Computed values

## Ag$_{2}$ZnSiSe$_{3}$S [Cm, #8]
AMSET without the carriers' screening of phonons (r2SCAN's bands fitted to HSE06's, with spin-orbit coupling) results
share of polar phonons in the pure crystal's scattering of electrons at 900 K: 93 %
ratio of the best axis's peak power factor with electrons at 900 K by AMSET to the worst axis's at that doping: 1.2
peak power factor with electrons at 900 K by AMSET along the best axis: 5.8 μW/(cm K²)
conductivity with 10¹⁹ electrons per cm³ at 900 K by AMSET: 90 S/cm
mobility with 10¹⁹ electrons per cm³ at 900 K by AMSET: 56 cm²/(V s)

## calcium-ferrite-type CaGa2O4 [Pnma]
DFT-r2SCAN results
lattice thermal conductivity along a at 300 K by the Boltzmann equation in r2SCAN: 6.71 W/(m K)
lattice thermal conductivity along b at 300 K by the Boltzmann equation in r2SCAN: 10.68 W/(m K)
lattice thermal conductivity along c at 300 K by the Boltzmann equation in r2SCAN: 6.21 W/(m K)
free path beyond which half of the heat is carried at 300 K by the Boltzmann equation in r2SCAN: 24.8 nm
mean lattice thermal conductivity with one isotope of each element at 300 K by the Boltzmann equation in r2SCAN: 7.93 W/(m K)
share of the heat-carrying phonons' scattering that is by four-phonon collisions at 300 K by the Boltzmann equation in r2SCAN: 3.5 %

## LuAP (lutetium orthoaluminate)
DFT-r2SCAN results
calculated Kane energy of the transition across the least direct gap: 2.43 eV

## Ag$_{2}$CuAsS$_{4}$ [Pc, #7]
r2SCAN+rVV10 results
bulk modulus: 68 GPa

## LaZnC [C2/m, #12]
DFT-PBEsol results
resistivity at 300 K of a square wire 8 nm wide: 69.8 μΩ cm

## Ag$_{2}$CdSiSe$_{4}$ [I$\bar{4}$2m, #121]
DFT-HSE06 results
calculated least direct gap: 1.46 eV

## RbCuHfTe$_{3}$ [P2$_{1}$/m, #11]
DFT-HSE06 results
energy of formation: -0.94 eV per atom

## Rb$_{3}$Au$_{3}$As$_{2}$ [R$\bar{3}$m, #166]
r2SCAN+rVV10 results
net moment: 0.00 μB per atom

## Tb2CTe [P63/mmc], (10-12) surface
DFT-r2SCAN results
surface energy: 0.94 J/m²

## TiNb5C5 [C2/m]
DFT-r2SCAN results
width of the hyperbolic range of photon energy: 0.00 eV
chroma C*: 5
lightness L*: 77
redness a*: -2
yellowness b*: 5
least plasma energy over polarisations: 3.14 eV

## Nb$_{2}$AuAl$_{3}$ [P4/mmm, #123]
DFT-r2SCAN results
density: 7.80 g/cm³
energy above competing phases: 194 meV/atom
cohesive energy: 4.84 eV/atom
states at Fermi level: 0.34 per eV per atom

## molybdenum oxide trifluoride [P2$_{1}$/c, #14], carriers: electrons
DFT-HSE06 results
remark: without spin-orbit coupling
electron mass in HSE06, in the lightest direction: 6.37 mₑ
electron mass in HSE06, in the heaviest direction: 14.88 mₑ
assured density-of-states mass of the electrons in HSE06: 6.50 mₑ
complexity factor of the electrons in HSE06: 1.5
assured complexity factor of the electrons in HSE06: 1.5
least vertical distance from the electrons' band to the next, near its edge, in HSE06: 0.00 eV

## Cd$_{2}$GeSiAs$_{4}$ [I$\bar{4}$, #82]
strained cells' stresses (r2SCAN+rVV10) results
longitudinal modulus, as AMSET was given it: 111 GPa

## TiNb$_{3}$O$_{6}$ [R$\bar{3}$, #148]
Boltzmann equation in the hybrid HSE06 results
share of the lattice thermal conductivity that is tunnelling between modes at 300 K by the Boltzmann equation in HSE06: 2.56 %
ratio of the best direction's lattice thermal conductivity to the worst's at 300 K by the Boltzmann equation in HSE06: 1.15
lattice thermal conductivity in its worst direction at 300 K by the Boltzmann equation in HSE06: 11.98 W/(m K)
mean width of the phonons, as a share of their frequency, in HSE06 at 300 K: 1.1 %
mean lattice thermal conductivity in HSE06 at 300 K: 12.56 W/(m K)

## BaCu4As2 [R-3m]
DFT-r2SCAN results
root-mean-square Fermi velocity: 5.41 10⁵ m/s
plasma frequency along a: 2.88 eV
plasma frequency along b: 2.88 eV
plasma frequency along c: 2.57 eV

## ScNbPd2Sn2 [R3m]
DFT-HSE06 results
calculated band gap: 0.69 eV

## InVO$_{2}$(SeO$_{3}$)$_{2}$ [Pm, #6]
r2SCAN+rVV10 results
net moment: 0.00 μB per atom

## ScFe6Ge4 [R-3m]
DFT-r2SCAN results
shear modulus: 71 GPa
Young's modulus: 182 GPa

## La2GaN3 [C2/c]
strained cells' stresses (r2SCAN+rVV10) results
longitudinal modulus, as AMSET was given it: 227 GPa

## InGa$_{2}$AlO$_{6}$ (010) surface [P$\bar{1}$, #2]
DFT-r2SCAN results
surface energy: 0.64 J/m²

## ScGe$_{3}$Te$_{6}$ [P$\bar{1}$, #2]
r2SCAN+rVV10 results
density: 5.34 g/cm³
energy above competing phases: 35 meV/atom
cohesive energy: 3.51 eV/atom

## Ca$_{4}$Te$_{3}$S (11$\bar{2}$3) surface [R3m, #160]
DFT-r2SCAN results
surface energy: 0.39 J/m²

## LaTiSbO6 [P312], (10-11) surface
DFT-r2SCAN results
surface energy: 0.98 J/m²

## GaAsF$_{6}$ [R$\bar{3}$, #148]
r2SCAN+rVV10 results
volume: 13.3 Å³ per atom

## Ti$_{3}$Se [Cmcm, #63]
DFT-r2SCAN results
shear modulus: 68 GPa
Young's modulus: 176 GPa

## CaCu2S2 [P-3m1]
r2SCAN+rVV10 results
bulk modulus: 87 GPa

## Cu$_{4}$FeGe$_{2}$S$_{7}$ [C2, #5]
DFT-r2SCAN results
free path beyond which half of the heat is carried at 300 K by the Boltzmann equation in r2SCAN: 161.0 nm
share of the heat-carrying phonons' scattering that is by four-phonon collisions at 300 K by the Boltzmann equation in r2SCAN: 12.5 %

## MgIn2S4 [P4122]
HSEsol results
energy of formation: -0.98 eV per atom

## orthorhombic gadolinium scandium oxide
DFT-HSE06 results
static permittivity: 25.4
observed: static permittivity = 21 (orthorhombic perovskite, single crystal, 298 K)

## Ta$_{2}$Sn (103) surface [I4/mmm, #139]
r2SCAN+rVV10 results
surface energy: 2.15 J/m²

## tricarbon disulfide [Cmce, #64]
optB86b-vdW results
volume: 20.6 Å³ per atom

## La$_{3}$ScO$_{6}$ [R$\bar{3}$, #148]
r2SCAN+rVV10 results
net moment: 0.00 μB per atom